With PBE0-D3(BJ), we obtain for the gas-phase reaction MoOBr4 → MoBr4 + O a Mo-O bond length to the leaving ligand in the reactant of 1.633 angstrom, a Wiberg-Mayer bond order to the leaving group (total) of 2.02, a reciprocal of the compliance constant of the bond that breaks of 942 N/m, a q_Bader(LG), reactant (LG = leaving group) of -0.65 e and an electronic bond dissociation energy without fragment relaxation of 625 kJ mol⁻¹.
With PBE0-D3(BJ), we obtain for the gas-phase reaction Mo(OEt)5 → Mo(OEt)4 + OEt a Mo-O bond length to the leaving ligand in the reactant of 1.926 angstrom, a Wiberg-Mayer bond order to the leaving group (total) of 0.80, a reciprocal of the compliance constant of the bond that breaks of 304 N/m, a q_Bader(LG), reactant (LG = leaving group) of -0.55 e and an electronic bond dissociation energy without fragment relaxation of 359 kJ mol⁻¹.